Simulation summary

- rhombohedral AgInSn (R3m, rhombohedral): DFT-HSE06 electronic density of states near the Fermi level (within about 0.2 eV) 0.385 states/eV per atom, ⟨v$_F$⟩ 10.37 10⁵ m/s
- hexagonal BaSr$_2$Ag$_6$ (P6/mmm, hexagonal), Li incorporated on the Ag sublattice, 1-in-18 replacement: DFT-PBEsol substitution energy E$_{sub}$ 0.19 eV